Calculated properties

Mg6SiGe2 [Immm], (001) surface, 20.2 Å film by PBE -> ionization energy 3.6 eV
(11-20) MnFe2Co surface [No. 156], 6.1 Å thick film by PBE (remark: doubtful) -> work function 4.3 eV
luzonite Al0.25Ga0.75As by HSE06 -> computed band gap 1.7 eV; vs measured: Al0.25Ga0.75As (alloy, F-43m): band gap 1.81 eV (film, 300 K, direct, reflectivity)
hexagonal Ag2O [No. 164], Hg on the Ag site, site fraction 1/18 by r2SCAN -> lattice constant a 3.184 Å, lattice constant c 4.910 Å, mean distance from the doped site to its 3 nearest neighbours 2.334 Å, change in volume per atom 1.020 %
chalcopyrite ZnSiP2 by PET-OMat-S (machine-learned potential) -> volume 19 Å³/atom
SnGeO4 [Cmmm] by PBE (remark: doubtful: it includes the strain energy of another functional's geometry) -> formation energy -1.4 eV/atom
ZrSnS4 [Imma], neutral S vacancy (next to 1 Sn and 2 Zr), 24-atom cell by PBEsol (remark: doubtful) -> net spin moment of the cell 0.333 μB, largest spin moment on one atom 0.041 μB
B1 RbF by PBEsol -> lattice constant a 5.609 Å, density 3.932 g/cm³, mean distance to the nearest neighbour 2.804 Å, mean distance from F to its 6 nearest neighbours 2.804 Å; vs measured: a = 5.652 Å (fcc, 298 K), density 3.74 g/cm³ (rock-salt)
(010) BaSrZn2O2S2 surface [No. 38], 7.7 Å thick film by PBEsol -> surface energy 0.8 J/m2
B20 NiSi [P213], Bi substituting for Si, 6.25% Bi by LAK -> density of states within about 0.4 eV of the Fermi level 0.323 states/eV per atom
FeSnAs [No. 31] by PBEsol -> volume 17 Å³/atom
BiSb3Se3Te3, neutral vacant Se site (next to 1 Bi and 5 Sb) in a sheet, calculated in a cell of 20 atoms by HSE06 -> computed widest gap near the Fermi level 0.676 eV, computed gap between filled and empty levels 0.434 eV
PbCaZrTiO6 [I-4] by PBE -> volume 13 Å³/atom
Au [Im-3m], (110) surface, 9.2 Å film by PW91 -> computed band gap 0.0 eV; vs measured: bulk Au (phase not stated): band gap 0 eV (a metal, no gap)
ordered InAs0.8Sb0.2 [No. 119] by PBE+D3 -> computed band gap 0.0 eV
6H-CdI2 [No. 164], freestanding sheet, layer count 4 by r2SCAN+D3(BJ) -> electron affinity 3.9 eV
ordered Cd0.2Zn0.8S [No. 119] by PET-OMAD-S (machine-learned potential) -> volume 20 Å³/atom
PtAu2Cu9 [No. 164] by PET-MAD-S 1.6 (machine-learned potential) (remark: without LO-TO splitting) -> highest zone-center phonon frequency 223 cm-1
TiIrSi2 [Pmc21], (010) surface, 9.3 Å film by PBE (remark: doubtful: it includes the strain energy of another functional's geometry) -> surface energy 1.6 J/m2
(010) γ-AlH3 surface, 11.0 Å thick film by PBEsol+D3(BJ) -> surface energy 0.7 J/m2
(110) RuNiAl2 surface [No. 123], 4.2 Å thick film by r2SCAN -> surface energy 2.3 J/m2
(11-20) ordered Mg0.25Zn0.75O surface [No. 156], 6.6 Å thick film by PBE -> ionization energy 5.9 eV
Cd2SeTe [P3m1], (11-20) surface, 4.4 Å film by PBEsol -> mean distance to the nearest neighbour 2.614 Å, distance between the film's outermost nuclei 2.980 Å, shortest distance between two atoms 2.566 Å
CSi5 [No. 187], Sb on the Si site (site 5 of 5), site fraction 1/30 by r2SCAN -> substitution energy 1.6 eV
In3Ga3Sb2As4 [Cm], (010) surface, 6.4 Å film by PBEsol0 -> ionization energy 5.2 eV
CdHgZnTe3 [No. 44] by WC (remark: doubtful: it includes the strain energy of another functional's geometry) -> formation energy -0.2 eV/atom
BaSr2CdFe2O6 [No. 8] by PBE -> mean distance from Sr to its 8 nearest neighbours 2.715 Å, mean distance from Ba to its 8 nearest neighbours 2.773 Å
(11-20) Sr2AgAuBi2 surface [No. 187], 9.8 Å thick film by PBE -> mean distance to the nearest neighbour 2.957 Å, distance between the film's outermost nuclei 8.073 Å, shortest distance between two atoms 2.774 Å
TaV4Cr [No. 216] by PBE -> density of states within about 0.4 eV of the Fermi level 0.734 states/eV per atom
ordered PtSe1.25Te0.75 [No. 156], neutral Te on the Pt site (site 1 of 4), calculated in a cell of 36 atoms by PBE+D3(BJ) -> mean outward shift of the defect site's first shell of neighbours 0.238 Å, largest shift of a host atom 0.314 Å
(110) CsCl-type PtAl surface, 15.3 Å thick film by PBE -> mean distance to the nearest neighbour 2.625 Å, distance between the film's outermost nuclei 13.19 Å, shortest distance between two atoms 2.545 Å
(010) BaSeS surface [No. 9], 4.9 Å thick film by PBE+D3 (remark: doubtful: it includes the strain energy of another functional's geometry) -> surface energy 0.5 J/m2